Computed values

Task: estimate the DFT (PBEsol) result for the Σ21 (111) twist grain boundary in rock-salt MgO (remark: from thin grains and few k-points, so it can be tenths of an eV off; the two grains' band edges are offset, which narrows the gap).
Answer: highest occupied level relative to the bulk valence band maximum 0.04 eV and lowest empty level relative to the bulk conduction band minimum -0.03 eV